compound	case	theory	remark	core-level C 1s binding-energy shift (relative to C bonded to 3 H and C in gaseous Hf(OEt)4) [eV]
(101) face of alpha-cristobalite SiO₂ carrying 4.9 hydroxyls per square nanometre as single silanols	C atom (in C8H21HfO4; bonded to 3 H and C; C-C 1.51 Å; one of 2 alike) of reacted Hf(OEt)4 (turned into C8H21HfO4 (with H from the slab, on O)), 0.61 nm⁻² coverage	HSE06 ΔSCF on r2SCAN+rVV10 geometries	not checked against measurements; other products may be lower	-0.01